Computed values

At the DFT (LDA) level, ordered Nb₀.₇₅Ta₀.₂₅ (Fm3̄m) shows a lowest q = 0 optical phonon frequency ν_opt (minus sign if imaginary) of 148.0 cm-1. At the DFT-PBEsol level, InGa₂Al₂P₅ (R3m) shows a lowest q = 0 optical phonon frequency ν_opt (minus sign if imaginary) of 47.48 cm-1. At the SevenNet-0+D3(BJ) (machine-learned potential) level, InGaBi2S2 (Cm) (+3.38% shear strain between [001] and [010]) shows a lowest q = 0 optical phonon frequency ν_opt (minus sign if imaginary) of 23.63 cm-1. According to GAM, sodium nitrite (C2) has a lowest q = 0 optical phonon frequency ν_opt (minus sign if imaginary) of 45.73 cm-1. According to rVV10, WHf₃S₈ (P6̄m2) has a lowest q = 0 optical phonon frequency ν_opt (minus sign if imaginary) of 12.26 cm-1. At the DFT-r2SCAN level, CdAlSiN3 (P21) (-3% biaxial strain in the (100) plane) shows a lowest q = 0 optical phonon frequency ν_opt (minus sign if imaginary) of 118.8 cm-1. At the DFT-r2SCAN level, Na₂MgZrSe₄ (P2/m) shows a lowest q = 0 optical phonon frequency ν_opt (minus sign if imaginary) of 60.73 cm-1. According to DFT-r2SCAN, Zn₅S₂SeTe₂ (R3m) has a lowest q = 0 optical phonon frequency ν_opt (minus sign if imaginary) of 34.84 cm-1.